Computed values

K2Zn2ZrS5 [Cmc21]; r2SCAN; net magnetic moment: 0.00 μB/atom
BaBeH4 [Pnma]; HSE06; calculated least direct gap: 4.75 eV